Calculated properties

r2SCAN+rVV10 run on tetragonal BaSc2Bi2 [I4/mmm] finished: absorption cross section per particle volume (C_abs/V) for a small sphere immersed in water, 400 to 700 nm = 12 μm²/μm³, absorption cross section per particle volume (C_abs/V) for a small sphere immersed in water, 700 to 1350 nm = 4.0 μm²/μm³
r²SCAN run on monoclinic Rh8Pt3 [C2/m] finished: absorption cross section per particle volume (C_abs/V) for a small sphere immersed in water, 400 to 700 nm = 6.8 μm²/μm³, absorption cross section per particle volume (C_abs/V) for a small sphere immersed in water, 700 to 1350 nm = 1.5 μm²/μm³
r²SCAN run on tetragonal SrGdFe4C4 [P4/mmm] finished: absorption cross section per particle volume (C_abs/V) for a small sphere immersed in water, 400 to 700 nm = 20 μm²/μm³, absorption cross section per particle volume (C_abs/V) for a small sphere immersed in water, 700 to 1350 nm = 6.5 μm²/μm³
r²SCAN run on Ti4CrRh3 [P4/mmm] finished: absorption cross section per particle volume (C_abs/V) for a small sphere immersed in water, 400 to 700 nm = 11 μm²/μm³, absorption cross section per particle volume (C_abs/V) for a small sphere immersed in water, 700 to 1350 nm = 5.1 μm²/μm³